Computed values

Within r2SCAN+rVV10, N/Rh(100) with 3.5 N atoms nm⁻² adsorbed on the originally clean surface (1.15 nm² supercell) (remark: from a provisional projection; its electronic state is in doubt) is found to have a mean ICOHP of the intact Rh–Rh back bonds before modification, for surface Rh bonded to 1 N of the added atoms of -1.33 eV and an average back-bond ICOHP to Rh after surface modification (unbroken bonds, surface Rh with 1 added N) of -1.14 eV.